DFT results

[HSE06@PBE] matlockite-type bismuthyl chloride: computed energy band gap = 3.63 eV; vs expt.: band gap 3.22 eV
[PBEsol] Al₂GaIn₂P₅(010) slab (Cm), 6.0 Å thick film: computed energy band gap = 0.53 eV
[PBEsol] tetragonal strontium hafnium oxide(100) slab, 8.6 Å thick film (remark: doubtful): computed energy band gap = 3.65 eV; vs expt.: bulk SrHfO3 (cubic perovskite, Pm-3m): band gap 6.1 eV
[RPBE] Li₂N₈PdPt₂S (C2/m): computed energy band gap = 0.00 eV